[r2SCAN+rVV10] In-doped layered hexagonal AlN (8.33% of cation sites, layers held flat), fully relaxed, single Al44In4N48 SQS: effective coordination number of Al = 4.5, mean bond length of Al = 1.949 Å, effective coordination number of In = 4.9, mean bond length of In = 2.139 Å, effective coordination number of N = 4.5, mean bond length of N = 1.959 Å
[harmonic transition-state theory on rev-vdW-DF2] reaction cyclo[CCHCHCHCH]* → cyclo[CCCHCHCH]* + H* on Si-terminated TaSi2(10-12) (remark: this method missed its lab check on barriers; the surface itself rearranges): log10 of the backward rate constant in s⁻¹ (300 °C, per site at unit coverages) = 4.2
[optB88-vdW//rev-vdW-DF2] Me-amd* + NH3* → HMe-amd* + NH2* on the Rh(111) surface, HMe-amd: N,N'-dimethylacetamidine, Me-amd: N,N'-dimethylacetamidinate (remark: not checked against measurements): reaction energy (each species adsorbed separately) = 0.26 eV
[PBEsol] clean, 2×1-reconstructed (001) face of silicon, band of the Si-Si stretch of SiH3 bonded to Si (one mode per cell) at the reacting site after the step Si2H6(g) → Si2H5* + H* (at the two atoms of one dimer (bare Si and bare C)), A_cell = 2.4 nm² (remark: the product may have lower forms): mean length of the stretching bonds = 2.364 Å